formula	case	theory	remark	thermochemical threshold energy at 0 K [eV]
gas-phase dissociative electron attachment e⁻ + AlMe(tBu) → AlMe + tBu⁻	-	ωB97M-V//ωB97X-D3(BJ)	not checked against measurements	1.34
gas-phase ion-pair formation e⁻ + NiCpF → NiF⁻ + Cp⁺ + e⁻	-	ωB97M-V//ωB97X-D3(BJ)	not checked against measurements; a ground state's spin is unsure; an electronic state is unsure	10.45
the gas-phase dissociative ionization e⁻ + Mo(EtCp)(CO)(NO) → Mo(CO)(NO) + EtCp⁺ + 2 e⁻	-	ωB97M-V//ωB97X-D3(BJ)	not checked against measurements; the double hybrid and the other functionals disagree; a ground state's spin is unsure	12.52
gas-phase dissociative electron attachment e⁻ + AlCpH → AlCp + H⁻	-	r²SCAN-D4//ωB97X-D3(BJ)	not checked against measurements	0.71
the gas-phase dissociative electron attachment e⁻ + N2H → NH⁻ + N	parent molecule: diazenyl radical	B2GP-PLYP-D3(BJ)//ωB97X-D3(BJ)	not checked against measurements; the neutral has a lower form	5.62
dissociative ionization channel e⁻ + ClO₃F → ClO₂F⁺ + O + 2e⁻ (gas phase, cation as an ion–neutral complex)	-	B2GP-PLYP-D3(BJ)//ωB97X-D3(BJ)	not checked against measurements	14.30
gas-phase dissociative ionization e⁻ + SnMe(OH)2 → Sn(OH)2⁺ + CH3 + 2 e⁻	-	CCSD(T)//ωB97X-D3(BJ)	not checked against measurements	10.30
gas-phase DEA reaction SiF₃Br + e⁻ → SiF₃ + Br⁻	-	PBE0-D3(BJ)//ωB97X-D3(BJ)	not checked against measurements	0.90
gas-phase DI channel e⁻ + WClBr₄ → 2e⁻ + WClBr₃⁺ + Br	-	PBE0-D3(BJ)//ωB97X-D3(BJ)	not checked against measurements	9.96
polar dissociation of an isolated AuI₂ molecule to AuI⁺ and I⁻ by electron impact	-	B2GP-PLYP-D3(BJ)//ωB97X-D3(BJ)	not checked against measurements	8.08
electron-impact ion-pair formation from gas-phase SiF(OH)₂ yielding SiF(OH)⁺ and OH⁻	-	CCSD(T)//ωB97X-D3(BJ)	not checked against measurements	11.51
CrOF₂ + F⁺ + 2e⁻ channel in the electron ionization of gas-phase CrOF₃	-	PBE0-D3(BJ)//ωB97X-D3(BJ)	not checked against measurements	20.85
polar dissociation of an isolated ClNO molecule to NO⁺ and Cl⁻ by electron impact	-	B2GP-PLYP-D3(BJ)//ωB97X-D3(BJ)	not checked against measurements	7.30
gas-phase ion-pair formation e⁻ + InH3(NCMe) → InH2(NCMe)⁺ + H⁻ + e⁻	NCMe: acetonitrile	r²SCAN-D4//ωB97X-D3(BJ)	not checked against measurements	7.76
gas-phase dissociative electron attachment e⁻ + Ge(CH2Ph)Cl3 → Ge(CH2Ph)Cl2⁻ + Cl	-	B2GP-PLYP-D3(BJ)//ωB97X-D3(BJ)	not checked against measurements	0.90
gas-phase EI fragmentation CH₂(SiCl₃)₂ + e⁻ → [SiCl₃CH₂]⁺ (rearrangement ion) + SiCl₃ + 2e⁻	parent molecule: bis(trichlorosilyl)methane	ωB97M-V//ωB97X-D3(BJ)	not checked against measurements	12.57